{"formula": "Sr4Pt2Cd6AlGa7", "sg": "I-42m", "xc": "r2SCAN", "remark": "doubtful: the cell and its end members may not have kept one structure", "ΔH_mix relative to Sr2PtCd3Ga4 (P-4m2) and Sr2PtCd3Al4 (P-4m2) [meV per atom]": 5.259}
{"formula": "Sr4Pt2Cd6Al7Ga", "sg": "No. 121", "xc": "r2SCAN", "ΔH_mix relative to Sr2PtCd3Ga4 (P-4m2) and Sr2PtCd3Al4 (P-4m2) [meV per atom]": -0.734}
{"formula": "Sr4Pt2Cd6Al5Ga3", "sg": "Fmm2", "xc": "HSE06", "remark": "doubtful", "ΔH_mix relative to Sr2PtCd3Ga4 (P-4m2) and Sr2PtCd3Al4 (P-4m2) [meV per atom]": -6.678}